Computed values

We ran PBE0-D3(BJ) on gaseous BiCl2(OEt) and found that its Bi-Cl distance (centre to ligand) is 2.439 Å, its Bi-O distance (centre to ligand) is 2.026 Å, its intrinsic atomic orbital charge on the central Bi is 1.26 e and its Bader charge on the central Bi is 1.65 e.

We ran PBE0-D3(BJ) on gaseous BiCl2I and found that its Bi-Cl distance (centre to ligand) is 2.429 Å, its Bi-I distance (centre to ligand) is 2.782 Å, its intrinsic atomic orbital charge on the central Bi is 0.99 e and its Bader charge on the central Bi is 1.39 e.